DFT results

| formula | space group | method | refractive index | birefringence |
|---|---|---|---|---|
| Ca₃WO₆ | R-3 | HSE06, of the electrons alone, at long wavelengths | 1.868 | 0.034 |
| takedaite (Ca₃(BO₃)₂) | - | r2SCAN, of the electrons alone, at long wavelengths | 1.736 | 0.114 |
| NaInW₂O₈ | P2/c | r2SCAN, of the electrons alone, at long wavelengths | 2.000 | 0.238 |
| Li4Ni3Sn3Sb2O16 | Cm | HSE06, on the structure from r2SCAN+U, of the electrons alone, at long wavelengths | 1.926 | 0.024 |
| CaBiTaO₅ | P2₁/c | r2SCANh, of the electrons alone, at long wavelengths | 2.222 | 0.146 |
| Ca₂Ti₃O₈ | C2/m | r2SCAN, of the electrons alone, at long wavelengths | 2.109 | 0.323 |